compound  symmetry  system  functional  remark  result
pristine Cu(111)  -  reaction Ru(EtCp)2 → C14H17Ru* + H* (by C-H scission; Ru(EtCp)2 = bis(ethylcyclopentadienyl)ruthenium) at a full inhibitor layer of CF3COOH (bound by CF3COOH → C2O2F3* + ½ H2; 6.1 per nm²), less one molecule per cell,, 1.48 nm² periodic slab, gas held at 10 Pa  transition-state theory on r2SCAN+rVV10  not checked against measurements; the adsorbed precursor is ionized, so this holds only at about one per cell; with estimated vibrations  Arrhenius activation energy referenced to the adsorbed state at 250 °C 1.36 eV; log10 of the attempt frequency for reaction from the adsorbed state in s⁻¹ at 250 °C 13.9; log10 of the surface reaction rate constant relative to the adsorbed state, k in s⁻¹, T = 250 °C 0.8
gaseous TaCl4(NEtMe)⁻  -  doublet, anion of: tetrachloro(ethylmethylamido)tantalum  ωB97X-D3(BJ)  -  shortest Ta–Cl bond length (central atom to ligand) 2.371 angstrom; longest center-to-ligand Ta–Cl distance 2.432 angstrom; distance between the tantalum and nitrogen atoms 1.963 angstrom; smallest Cl–Ta–Cl bond angle 88 degrees; ∠(Cl–Ta–Cl)_max 171 degrees; smallest chlorine–tantalum–nitrogen angle 94 degrees
the product complex of the gas-phase ligand exchange TaCl5 + AlH3 → TaHCl4 + AlH2Cl  -  singlet  PBE0-D3(BJ)//ωB97X-D3(BJ)  not checked against measurements  H − H(separated reactants) at 298 K -154.9 kJ mol⁻¹
reaction Rh(EtCp)* → Rh(cyclo[C(CHCH3)CHCHCHCH])* + H* on Rh(211)  -  -  r2SCAN+rVV10//rev-vdW-DF2  this method puts whole depositions too far uphill; the slab's lower magnetic state isn't used  surface reaction energy ΔE, each adsorbate in its own cell -0.44 eV
zinc-blende SiGe  -  complex of an interstitial O atom and an interstitial H atom (O_i–H_i), an ordered alloy, charge -1, atom: Si with 1 H at 1.59 Å, 1 O at 1.64 Å and 3 Ge at 2.36 to 2.58 Å, 1.6 Å from the defect  r2SCAN ΔSCF  such values missed their lab check; one k-point can split like atoms by about 0.3 eV; the frozen core may make Si's shifts 10 to 20% too large; it gave Si-H's shift the wrong sign  Si 2p core-level shift (CLS) referenced to the ideal bulk crystal -0.18 eV
Si(100)-(2×1) with H-Si-Si-H surface dimers (one H per dimer atom)  -  reaction Si-H* + AcOH → Si-OAc* + H2 (AcOH = acetic acid), supercell area of 1.18 nm²  ωB97M-V//r2SCAN+rVV10  not checked against measurements  energy of the adsorbed products relative to the separated reactants -0.81 eV; net reaction energy with reactants and products at infinite separation -0.74 eV; byproduct desorption energy, E_des 0.07 eV
hydroxylated (010) surface of β-Ga2O3 with terminal and bridging OH densities of 5.8 and 5.8 nm⁻², respectively  -  reaction (O)2GaMe* + H2O → (O)2Ga(OH)* + CH4 (co-reactant's ligand exchange; following O-H* + GaMe3 → O-GaMe2* + CH4 and then O-H* + O-GaMe2* → (O)2GaMe* + CH4; the grafted Ga is bonded to two O and two OH of the surface), surface supercell of 1.37 nm²  transition-state theory on HSE06-D3(BJ)//r2SCAN+rVV10  r2SCAN+rVV10 missed its lab check on barriers; a higher saddle may lie on the way; a lower path may exist; the barrier may be largely the molecule's release from another site  log10 of the rate constant in s⁻¹ from the adsorbed state at 400 °C 1.8
anion fragmentation (ZnCl(OH)⁻ → ZnCl + OH⁻, gas phase)  -  -  ωB97M-V//ωB97X-D3(BJ)  not checked against measurements  0 K dissociation energy 3.09 eV
breakup of surface-bound SiCl3N(CH3)2 into surface-bound SiCl2N(CH3)2 and Cl fragments on (021)-oriented, Si-terminated C49 TiSi2 (crystal axes chosen so that a < c < b)  -  -  rev-vdW-DF2  -  stretched Si-Cl bond length in the TS geometry (bond breaking) 2.24 angstrom; imaginary frequency of the transition state (magnitude, rigid slab) 114 1/cm; net adsorbate charge at the transition state from Bader analysis -0.39 e; zero-point energy correction to the forward activation energy -0.01 eV
gaseous IrO3  -  name: iridium trioxide  ωB97X-D3(BJ)  -  zero-point vibrational energy 0.217 eV
amorphous InGaZnO4 (cooled at 3 K/ps)  -  O atom (bonded to 2 In, 1 Ga and 1 Zn; 3.20 Å from the defect) at interstitial H (charge -1; as H on metal; nearest metals In at 1.9 Å, Zn at 1.9 Å, Zn at 2.5 Å, In at 3.2 Å and In at 3.3 Å)  LAK on r2SCAN geometries  such values missed their lab check; a learned potential made the glass; usually not the lowest form at this charge; includes a lasting rearrangement of the glass  ¹⁷O quadrupole coupling constant (C_Q) 1.18 MHz
α-quartz silicon(IV) oxide  -  complex of a Si vacancy defect and a S-for-O substitution (Vac_Si–S_O), charge -2, atom: S with 1 O at 1.71 Å and 1 Si at 2.13 Å, part of the defect  PBEsol ΔSCF on r2SCAN geometries  such values missed their lab check, which had only other elements  S 2p core-level binding energy shift relative to substitutional S on the O site in charge state 0 -0.96 eV
freestanding anatase (I41/amd) TiO2 (112) slab with 6 cation layers  -  with 1 adsorbed HCl per face in a 29 Å² surface unit cell  r2SCAN on r2SCAN+rVV10 geometries  not checked against measurements; sensitive to the arrangement of H  absolute difference in E_vac between the top and bottom surfaces 0.01 eV
amorphous Si3N4 with 4.3 NH2 and 4.3 NH per nm², carrying the product of N-H* + Mo(NtBu)2(NMe2)2 → N-Mo(NtBu)2(NMe2)* + HNMe2  -  reaction Mo(NtBu)2(NMe2)* + H2 → MoH(NtBu)(NHtBu)(NMe2)*, 2.33 nm² periodic slab, gas held at 10 Pa  transition-state theory on r2SCAN+rVV10  not checked against measurements; its edge-sharing tetrahedra may be unusually reactive; one patch of a glass that a learned potential made; the product can fall back, so it assumes a further step that takes 1 s; the slab has a lower form; with estimated vibrations  log10(r_net / s⁻¹) per site at 150 °C, competing reactions neglected -14.9; log10(r_net / s⁻¹) per site at 250 °C, competing reactions neglected -14.3; log10(r_net / s⁻¹) per site at 350 °C, competing reactions neglected -13.9; log10(r_net / s⁻¹) per site at 450 °C, competing reactions neglected -13.6
Ta-site vacancy in a-Ta50C25N25  -  averaged over sites  DFT (r2SCAN)  not checked against measurements; a learned potential made the glass; sites were chosen for an easy hop of the host's atom  formation energy under Ta-rich conditions (μ_Ta set to bulk Ta) 2.70 eV
SrPd2Sb2  P4/nmm  r2SCAN structure  LAK  -  ballistic conductance per unit area across the (001) plane 0.237 ×10¹⁵ S/m²; ballistic conductance per unit area across the (100) plane 0.472 ×10¹⁵ S/m²; ballistic conductance per unit area across the (110) plane 0.481 ×10¹⁵ S/m²; ballistic conductance per unit area across the (101) plane 0.448 ×10¹⁵ S/m²; ballistic conductance per unit area across the (111) plane 0.465 ×10¹⁵ S/m²
monoclinic HfO2, space group P21/c, with Ce substituted on 12.5% of the cation sublattice  -  zero pressure, one Hf28Ce4O64 SQS  DFT-LDA  not checked against measurements  energy referenced to the polar Pca21 structure -17.9 meV per formula unit
the aqueous equilibrium [Mg(H2O)6]²⁺ + H3SiO4⁻ ⇌ [Mg(H3SiO4)(H2O)5]⁺ + H2O  -  ligand, in any protonation state: silicate  ωB97M-V/SMD//B3LYP-D4 with 12 explicit outer waters  this method missed its lab check; the method's mean absolute error on like measurements is 1.8 log units  log10 K_assoc at T = 25 °C 2.5; standard free energy of reaction (ΔG°_r, 25 °C) -14.2 kJ mol⁻¹
interstitial H in amorphous In-Ga-Zn oxide (In:Ga:Zn = 1:4:1)  -  charge -1, as a hydroxyl whose O is bonded to Ga at 1.92 Å, Zn at 2.17 Å, Zn at 2.31 Å, with the next O 1.55 Å from H  DFT (r2SCAN)  a learned potential made the glass; this method's wavenumbers just missed their lab check  O-H stretching mode frequency (harmonic) 3243 1/cm; r(O–H) 0.984 angstrom; net charge on H by Bader partitioning 0.62 e
bare W(110)  -  reaction HfCl4 → HfCl3* + Cl* at a full inhibitor layer of thiophene (bound by thiophene → C4H4S*; 2.7 per nm²), less one molecule per cell,, 1.48 nm² cell  r2SCAN+rVV10  an unconfirmed saddle  transition-state Hf–Cl distance (reacting atoms) 3.81 angstrom; transition-state Cl–W distance (reacting atoms) 2.85 angstrom
amorphous In-Ga-Zn oxide (In:Ga:Zn = 1:1:2)  -  H atom (neighbours In at 1.81 Å (which has 5 O), Zn at 1.94 Å (3 O); nearest O at 2.42 and 2.63 Å) at an O vacancy holding one H (charge -1; as H on metal; the missing O was bonded to 2 In and 2 Zn; nearest metals Zn at 1.6 Å, In at 1.9 Å, Zn at 2.3 Å, In at 2.8 Å and Zn at 3.5 Å)  DFT (r2SCAN)  such values missed their lab check, which had only other elements; a learned potential made the glass; metals trap two of the electrons, and in HSE06 such forms are almost never as stable as charge +1  quadrupolar coupling C_Q(²H) 0.056 MHz; quadrupolar asymmetry parameter η_Q 0.09
a regular Ga-O bond near the interface of amorphous HfO2 on amorphous InGa3Zn2O8  -  2.2 Å into the amorphous InGa3Zn2O8 from interface 1, total charge 0, reaction: Ga-O + NH3 → Ga-NH2 + H-O  DFT (r2SCAN)  one path at one site in one model; more than one step, with one saddle converged; the products have a lower arrangement; not checked against measurements  energy of the transition state relative to the final state 0.02 eV
O substituting for one Ir atom at a depth of 3.8 Å in Ir(100)  -  oxygen relaxes away from the ideal site  r2SCAN+rVV10 on rescaled rev-vdW-DF2 geometries  the same calculation in rev-vdW-DF2 missed its lab check on pure metals; the real surface reconstructs, unlike this one  substitution energy of O for Ir (O referenced to gas-phase H2O minus H2, Ir to solid Ir) 4.41 eV
the aqueous cleavage of the Ge-Ge bond of Ge(SiH3)2(OH)-GeH3 (a cluster model of SiGe) by HF2⁻  -  3 further explicit waters, etchant at 1 mol/L, direct path with no adduct  PBE0-D3(BJ)/SMD//B3LYP-D4  this method missed its lab check; the change with temperature is unreliable; ωB97M-V's barriers for Ge and SiGe are far above those from measured etch rates  log10(k_Eyring/s⁻¹) per bond at 80 °C with 1 mol/L etchant -9.8
Si-on-C substitutional center near the interface of SiO2 with the polar basal planes of 4H-SiC  -  distance 0.4 Å into the 4H-SiC layer from interface 2, 4H-SiC C-face (000-1) / SiO2, site with 4 bonds to Si  DFT (r2SCAN)  one site in one model; shallow levels aren't counted  stable charge state at the VBM of 4H-SiC 1 e; lowest-formation-energy charge state at the 4H-SiC conduction band minimum 0.00 e
gaseous MoSF⁻  -  quintet, anion of: fluorosulfidomolybdenum  ωB97X-D3(BJ)  a ground state's spin is unsure  distance between the molybdenum and sulfur atoms 2.190 angstrom; distance between the molybdenum and fluorine atoms 1.969 angstrom; bond angle ∠(F–Mo–S) 134 degrees
gaseous Ni(OH)⁺  -  triplet, cation of: hydroxonickel  ωB97M-V//ωB97X-D3(BJ)  the singlet is spin-contaminated, so the true gap is probably about twice this  singlet energy relative to the triplet (without ZPE) 0.50 eV
Ge–Si oxidation reaction between HO2⁻ and the GeHF2–SiH3 molecular cluster model of SiGe in aqueous solution  -  with 3 extra water molecules treated explicitly, 1 mol L⁻¹ etchant, oxidation via a multistep mechanism  PBE0-D3(BJ)/SMD//B3LYP-D4  this method missed its lab check; ωB97M-V's barriers for Ge and SiGe are far above those from measured etch rates  Gibbs free energy barrier at 25 °C (largest rise from the reactants or any preceding minimum, including off-path minima) 55.1 kJ mol⁻¹; log10(k_Eyring/s⁻¹) per bond at 25 °C with 1 mol/L etchant 3.1
interstitial Ru in amorphous La2Si2O7  -  charge state +4, averaged over the lowest-energy site in each cell  DFT (r2SCAN)  this method missed its lab check; a learned potential made the glass  d_min(Ru–X), X = any neighbouring atom 1.81 angstrom
gas-phase dissociative electron attachment e⁻ + SiHEt → SiH⁻ + C2H5  -  -  ωB97M-V//ωB97X-D3(BJ)  not checked against measurements  0 K thermochemical limit for the reaction 1.87 eV
the reaction SiHCl2* → SiHCl* + Cl* on Ni/Si-terminated NiSi(111)  -  -  harmonic transition-state theory on RPBE//rev-vdW-DF2  -  lg(k_fwd/s⁻¹) at 200 °C 8.2; lg(k_fwd/s⁻¹) at 300 °C 9.0; lg(k_fwd/s⁻¹) at 400 °C 9.6; base-10 logarithm of the per-site reverse rate constant in s⁻¹ at 300 °C and unit coverages 4.3
N on O's site in amorphous In-Zn oxide (In:Zn = 1:3)  -  at an O site originally bonded to Zn at 1.97 Å, Zn at 1.99 Å, Zn at 2.06 Å, In at 2.22 Å  hybrid DFT (HSE06)  a learned potential made the glass; not checked against measurements, and a related check on crystals missed; one site in one model  (+/−) CTL above the VBM 1.39 eV